Calculations on a freestanding 0.59-nm-thick (001)-oriented thin film of NbAs (niobium monoarsenide) (space group I41md) (4 atomic layers, unlike faces with the top one Nb-terminated, with 8.3 F atoms/nm² adsorbed in an ordered layer on the top face, 300 K, current along the less conductive in-plane <100> axis) with RPBE on rescaled r2SCAN geometries (remark: not checked against measurements; functionals differ widely on its moments) yield a ballistic conductance per width (Fermi level shifted by -0.2 eV) of 2.60 G₀/nm, a ballistic conductance per width (Fermi level shifted by -0.1 eV) of 2.06 G₀/nm, a ballistic conductance per width (Fermi level shifted by +0.1 eV) of 2.33 G₀/nm and a ballistic conductance per width (Fermi level shifted by +0.2 eV) of 2.22 G₀/nm.
With PBEsol on rescaled r2SCAN geometries, we obtain for a free-standing 0.4 nm thick (111) film of ZrN (space group Fm-3m) (3 atomic layers, both faces Zr-terminated, 300 K, current along [1-21]) (remark: not checked against measurements) a ballistic conductance per width (Fermi level shifted by -0.2 eV) of 7.54 G₀/nm, a ballistic conductance per width (Fermi level shifted by -0.1 eV) of 7.17 G₀/nm, a ballistic conductance per width (Fermi level shifted by +0.1 eV) of 6.54 G₀/nm and a ballistic conductance per width (Fermi level shifted by +0.2 eV) of 6.61 G₀/nm.
Calculations on a freestanding 0.43-nm-thick (111)-oriented thin film of RuAl (ruthenium monoaluminide) (space group Pm-3m) (5 atomic layers, both faces Al-terminated, 300 K, current along [10-1]) with RPBE on rescaled r2SCAN geometries (remark: not checked against measurements; functionals differ widely on its moments) yield a ballistic conductance per width (Fermi level shifted by -0.2 eV) of 4.58 G₀/nm, a ballistic conductance per width (Fermi level shifted by -0.1 eV) of 4.11 G₀/nm, a ballistic conductance per width (Fermi level shifted by +0.1 eV) of 5.33 G₀/nm and a ballistic conductance per width (Fermi level shifted by +0.2 eV) of 5.70 G₀/nm.
With PBEsol on rescaled r2SCAN geometries, we obtain for a freestanding 0.44-nm-thick (111)-oriented thin film of Ir (iridium) (space group Fm-3m) (2 atomic layers, 300 K, current along [10-1]) (remark: not checked against measurements) a ballistic conductance per width of 12.7 G₀/nm, a ballistic conductance per cross-sectional area of 2.22 ×10¹⁵ S/m², a ratio to the bulk's ballistic conductance per area of 1.09 and a ratio to the bulk's conductivity (at the same constant relaxation time) of 0.731.
Calculations on a free-standing 3.98 nm thick (110) film of Ta (space group Im-3m) (17 atomic layers, 300 K, current along [001]) with RPBE on rescaled r2SCAN geometries (remark: not checked against measurements) yield a ballistic conductance per width (Fermi level shifted by -0.2 eV) of 92.4 G₀/nm, a ballistic conductance per width (Fermi level shifted by -0.1 eV) of 90.1 G₀/nm, a ballistic conductance per width (Fermi level shifted by +0.1 eV) of 80.5 G₀/nm and a ballistic conductance per width (Fermi level shifted by +0.2 eV) of 74.9 G₀/nm.
Calculations on a freestanding 0.61-nm-thick (110)-oriented thin film of NiAl (nickel monoaluminide) (space group Pm-3m) (3 atomic layers, with 8.6 O atoms/nm² adsorbed in an ordered layer on the top face, 300 K, current along [1-10]) with PBEsol on rescaled r2SCAN geometries (remark: not checked against measurements) yield a ballistic conductance per width (Fermi level shifted by -0.2 eV) of 2.56 G₀/nm, a ballistic conductance per width (Fermi level shifted by -0.1 eV) of 2.80 G₀/nm, a ballistic conductance per width (Fermi level shifted by +0.1 eV) of 3.28 G₀/nm and a ballistic conductance per width (Fermi level shifted by +0.2 eV) of 2.76 G₀/nm.
Calculations on a freestanding 0.9-nm-thick (110)-oriented thin film of W (wolfram) (space group Im-3m) (4 atomic layers, 300 K, current along [1-1-1]) with r2SCAN meta-GGA (remark: not checked against measurements) yield a ballistic conductance per width of 14.8 G₀/nm, a ballistic conductance per cross-sectional area of 1.28 ×10¹⁵ S/m², a ratio to the bulk's ballistic conductance per area of 1.53 and a ratio to the bulk's conductivity (at the same constant relaxation time) of 1.21.
Calculations on a free-standing 0.75 nm thick (110) film of TiN (space group Fm-3m) (5 atomic layers, 300 K, current along [001]) with r2SCAN meta-GGA (remark: not checked against measurements) yield a ballistic conductance per width of 7.74 G₀/nm, a ballistic conductance per cross-sectional area of 0.801 ×10¹⁵ S/m², a ratio to the bulk's ballistic conductance per area of 0.712 and a ratio to the bulk's conductivity (at the same constant relaxation time) of 0.462.
Calculations on a freestanding 1.84-nm-thick (111)-oriented thin film of CoSi2 (cobalt disilicide) (space group Fm-3m) (18 atomic layers, both faces Si-terminated and cut 0.77 Å above the next Co layer, 300 K, current along [1-21]) with r2SCAN meta-GGA (remark: not checked against measurements) yield a ballistic conductance per width of 19.3 G₀/nm, a ballistic conductance per cross-sectional area of 0.813 ×10¹⁵ S/m², a ratio to the bulk's ballistic conductance per area of 1.00 and a ratio to the bulk's conductivity (at the same constant relaxation time) of 0.776.
Calculations on a free-standing 0.45 nm thick (110) film of MoSi2 (space group I4/mmm) (2 atomic layers, 300 K, current along [1-1-1]) with PBEsol on rescaled r2SCAN geometries (remark: not checked against measurements) yield a ballistic conductance per width (Fermi level shifted by -0.2 eV) of 6.32 G₀/nm, a ballistic conductance per width (Fermi level shifted by -0.1 eV) of 5.40 G₀/nm, a ballistic conductance per width (Fermi level shifted by +0.1 eV) of 3.94 G₀/nm and a ballistic conductance per width (Fermi level shifted by +0.2 eV) of 4.33 G₀/nm.
With RPBE on rescaled r2SCAN geometries, we obtain for a freestanding 1.71-nm-thick (0001)-oriented thin film of Ru (elemental ruthenium) (space group P63/mmc) (8 atomic layers, with 7.9 F atoms/nm² adsorbed in an ordered layer on the top face, 300 K, current along [1-100]) (remark: not checked against measurements) a ballistic conductance per width of 30.3 G₀/nm, a ballistic conductance per cross-sectional area of 1.36 ×10¹⁵ S/m², a ratio to the bulk's ballistic conductance per area of 0.984, a ratio to the bulk's conductivity (at the same constant relaxation time) of 0.768 and a ratio to the clean film's ballistic conductance (along the same crystal direction) of 0.924.
Calculations on a free-standing 0.94 nm thick (111) film of Al3Sc (space group Pm-3m) (4 atomic layers, 300 K, current along [10-1]) with r2SCAN meta-GGA (remark: not checked against measurements) yield a ballistic conductance per width of 6.10 G₀/nm, a ballistic conductance per cross-sectional area of 0.501 ×10¹⁵ S/m², a ratio to the bulk's ballistic conductance per area of 0.876 and a ratio to the bulk's conductivity (at the same constant relaxation time) of 0.435.